KMnGeO₄ (P2₁, monoclinic) was studied in r2SCAN, where its maximum site-projected spin moment equals 3.630 μ_B.
Within PBE+D3(BJ), Mo₃ReS₅Se₃ (P3m1, trigonal) (uniaxial [11̄00] strain of +2%) is found to have a net magnetization of 0.04 μB/atom.
Within PBE, Bi (Im-3m) is found to have a density of states within about 0.4 eV of the Fermi energy of 0.679 states/eV per atom.
GeSiO₄ (P4̄2₁m, tetragonal) ((100) biaxial strain, ε = -2.4%) was studied in rigid-ion Morse (force field), where its average volume per atom equals 8.6 Å^3/atom.